Computed values

compound, space group, case, functional, remark, result
hexagonal 2H-MoTe2 (P63/mmc) with Te sites 1% occupied by P (2.6×10²⁰ dopants/cm³), -, "bulk layered crystal, periodic array of neutral dopants, at the undoped r2SCAN+rVV10 lattice, no spin-orbit coupling", r2SCAN on r2SCAN+rVV10 geometries, not checked against measurements, E_C(doped) − E_C(undoped) with the host cores aligned 0.016 eV; spectral weight retained by the conduction band edge 98 %; proportion of the CBM wavefunction residing on P 0.1 %; minority-spin CBM minus majority-spin CBM 0.009 eV
Al(111) (clean surface), -, "N atom (bonded to 2 C and Zr) of intact adsorbed ZrCp(NMe2)3, coverage 0.91 per nm²", r2SCAN+rVV10, "partly dissociated, with a bond stretched by over 18%", shortest N-C bond distance 1.45 angstrom; maximum N–C bond length 1.46 angstrom; interatomic distance between bonded N and Zr atoms 2.09 angstrom; z − z(top heavy atom of the adsorbate-free surface) 4.3 angstrom
bulk ZnSe (F-43m) in which Ga substitutes for 6.25% of the Zn (N_Ga = 1.4×10²¹ cm⁻³), -, "periodic array of neutral dopants, at the undoped r2SCAN lattice, no spin-orbit coupling", HSE06 on r2SCAN geometries, not checked against measurements; its carriers are neither clearly free nor bound; the conduction band edge is ill-defined, "doping-induced shift of the lowest majority-spin CBM sublevel -0.586 eV; spectral weight carried by the lowest component of the split majority-spin conduction band edge 70 %; majority-spin energy shift due to doping of the second-lowest-lying level of the split conduction band bottom 0.747 eV; spectral weight of the second-lowest level into which the conduction band edge splits, majority spin 29 %"
4H-SiC, P63mc, "As on Si's site next to Mg on Si's site, in its lowest form at each charge", r²SCAN, its two charges lie on unlike sites or axes; not checked against measurements, (+/0) defect level above the top of the valence band 0.20 eV; pressure coefficient of the (+1/0) transition level relative to the valence band maximum 0 meV/GPa; pressure coefficient of E_C − ε(+1/0) 3 meV/GPa